Q: What does r2SCAN meta-GGA give for TiNb2Sb (Ama2)?
A: The real permittivity ε′ at 633 nm is 1.8 and the ε″(633 nm) is 27.